m-HfO2, substitutional Tc on the Hf site, net spin 2 μB at charge +1 and 3 μB at charge 0
functional: HSE06 hybrid DFT
remark: the host also self-traps holes; from an extrapolated curve; such barriers missed their lab check, and real ones can be far lower
height of the crossing point above the initial-state minimum in the configuration coordinate diagram, hole capture at q = 0: 0.10 eV